DFT results

1. bare Co(0001) slab, MoO2Br2 adsorbed, 0.84 nm² cell: r2SCAN+rVV10 (remark: the adsorbed molecule has a nearly broken bond) nearest-neighbour distance from the molecule's Mo to surface Co 2.41 Å, nearest-neighbour distance from the molecule's O to surface Co 1.98 Å, nearest-neighbour distance from the molecule's Br to surface Co 2.50 Å, maximum Mo-Br bond elongation upon adsorption 21 %, Bader charge of the adsorbate -1.15 e